Q: What does r2SCAN+rVV10 give for the band of the N-H stretch of hydrogen-bonded NH2 bonded to two Si (the higher in wavenumber of 2 such; one mode per cell) at the reacting site before the step N-MoF5* + NH3 → N-MoF4(NH2)* + HF (earlier: MoF6 binds at N-H and loses F as HF; one surface proton had also moved) on β-Si3N4(0001) with 6.0 NH2 and 6.0 NH per nm² (1.5 nm² cell) (remark: not checked against measurements)?
A: The per-cell infrared absorption intensity for light polarized normal to the surface is 150 km/mol.

Q: What does r2SCAN+rVV10 give for the band of the symmetric Mo-O stretch of O bonded to Mo (one mode per cell) at the reacting site after the step Si-H* + MoO2Cl2 → Si-MoO2Cl* + HCl on 4H-SiC(0001) with each surface Si atom singly terminated by hydrogen (1.0 nm² cell) (remark: not checked against measurements; the product may have lower forms)?
A: The per-cell infrared absorption intensity for light polarized normal to the surface is 6.3 km/mol.

Q: What does rev-vdW-DF2 give for the band of the Ge-H stretch of GeH bonded to B, Ge and two Si (one mode per cell) at the reacting site after the step BH3(g) → BH2* + H* (at the two atoms of one dimer (bare Ge and bare Ge)) on silicon (001) (clean, 2x1 reconstruction) (2.4 nm² cell) (remark: not checked against measurements; the product may have lower forms)?
A: The per-cell infrared absorption intensity for light polarized normal to the surface is 10 km/mol.

Q: What does rev-vdW-DF2 give for the band of the bend of CH bonded to two C and Hf (the 4th highest in wavenumber of 5 such; 2 modes per cell) at the reacting site before the step O-H* + O-Hf(C5H5)(NMe2)2* → (O)2Hf(C5H5)(NMe2)* + HNMe2 (earlier: HfCp(NMe2)3 binds at O-H and loses NMe2 as HNMe2) on amorphous SiO2 slab bearing 4.1 OH per square nanometer of surface (1.5 nm² cell) (remark: not checked against measurements; one small patch, and a learned potential made the glass)?
A: The per-cell infrared absorption intensity for light polarized normal to the surface is 0.1 km/mol.

Q: What does r2SCAN+rVV10 give for the band of the O-H stretch of hydrogen-bonded OH bonded to two Al (one mode per cell) at the reacting site after the step O-H* + MoOCl4 → O-MoOCl3* + HCl on hydroxylated α-Al2O3(0001) with a bridging OH density of 15.3 nm⁻² (1.4 nm² cell) (remark: not checked against measurements; the product may have lower forms)?
A: The per-cell infrared absorption intensity for light polarized normal to the surface is 1.1 km/mol.

Task: estimate the rev-vdW-DF2 result for the band of the Sn-F stretch of F bonded to Sn (6 modes per cell) on fluorinated rutile SnO2(110), with 4.7 terminal F and 4.7 bridging F per nm² (1.3 nm² cell) (remark: not checked against measurements).
Answer: per-cell infrared absorption intensity for light polarized normal to the surface 120 km/mol

Q: What does r2SCAN+rVV10 give for the band of the bend of OH bonded to two Hf (the higher in wavenumber of 2 such; 2 modes per cell) at the reacting site before the step O-H* + MoO2Cl2 → O-MoO2Cl* + HCl on hydroxylated monoclinic HfO2(-111), with 2.3 terminal OH and 2.3 bridging OH per nm² (1.3 nm² cell) (remark: not checked against measurements)?
A: The per-cell infrared absorption intensity for light polarized normal to the surface is 2.0 km/mol.

Task: estimate the rev-vdW-DF2 result for the band of the Ru-C stretch of CH bonded to two C and Ru (mixed with the Ru-N stretch of NH bonded to C and Ru; the lower in wavenumber of 2 such; one mode per cell) at the reacting site after the step aniline → NHPh* + H* (aniline dissociates at a bond to H) on bare Ru(0001) (1.0 nm² cell) (remark: not checked against measurements; the product may have lower forms).
Answer: per-cell infrared absorption intensity for light polarized normal to the surface 2.5 km/mol

Q: What does rev-vdW-DF2 give for the band of the C-C stretch of CH bonded to two C (mixed with the bend of CH bonded to two C; the 3rd highest in wavenumber of 3 such; one mode per cell) at the reacting site after the step aniline → NHPh* + H* (aniline dissociates at a bond to H) on bare Cu(111) (0.9 nm² cell) (remark: not checked against measurements; the product may have lower forms)?
A: The per-cell infrared absorption intensity for light polarized normal to the surface is 0.2 km/mol.

Task: estimate the rev-vdW-DF2 result for the band of the Ge-H stretch of GeH bonded to three Ge (3 modes per cell) at the reacting site before the step Ge-H* + MoO2Cl2 → Ge-MoO2Cl* + HCl on H-saturated Ge(100)-2×1 (two H per dimer, one on each Ge) (1.3 nm² cell) (remark: not checked against measurements).
Answer: per-cell infrared absorption intensity for light polarized normal to the surface 75 km/mol

Q: What does rev-vdW-DF2 give for the band of the S-C stretch of CH2 bonded to C and S (mixed with the skeletal bend at CH2 bonded to C and S; one mode per cell) at the reacting site after the step EtSH → SEt* + H* (EtSH dissociates at a bond to H) on clean Co(0001) (0.8 nm² cell) (remark: not checked against measurements; the product may have lower forms)?
A: The per-cell infrared absorption intensity for light polarized normal to the surface is 0.0 km/mol.

Q: What does PBEsol give for the band of the antisymmetric N-H stretch of weakly hydrogen-bonded NH2 bonded to Al (4 modes per cell) at the reacting site before the step N-H* + Hf(NMe2)4 → N-Hf(NMe2)3* + HNMe2 on NH2/H-terminated AlN(10-10) (one NH2 on each surface Al, one H on each surface N) (0.9 nm² cell) (remark: not checked against measurements; rough, from few k-points)?
A: The IIR per cell (in-plane, x + y) is 96 km/mol.

Q: What does r2SCAN+rVV10 give for the band of the bend of AsH bonded to Al and C (mixed with the skeletal bend at C bonded to As and three C; the lower in wavenumber of 2 such; one mode per cell) at the reacting site after the step AsH2C(CH3)3(g) → AsHC(CH3)3* + H* (at two bonded surface atoms (bare Al and bare As)) on clean AlAs(110) (1.4 nm² cell) (remark: not checked against measurements; the product may have lower forms)?
A: The per-cell infrared absorption intensity for light polarized normal to the surface is 1.2 km/mol.